Calculated properties

GGA-PBE gives RuMn₃O₈ in Pm, monoclinic (+1.6% uniaxial strain parallel to [100]) (remark: not the ground state; doubtful) a longest Ru bond length in the first coordination shell of 2.016 Å and an average transverse strain of -0.529 %.